Computed values

Sr2Ni3Ag4 (space group Fmmm) / DFT-PBEsol / ρ 8.068 g/cm^3 / mean NN distance 2.734 angstrom / a-axis lattice constant 5.207 angstrom / b lattice parameter 9.165 angstrom / lattice parameter c 13.50 angstrom / mean Ni-site bond distance (CN = 8) 2.647 angstrom
Fe5Ge3 (space group I4/mcm) / DFT-PBEsol / heat of formation -0.11 eV atom⁻¹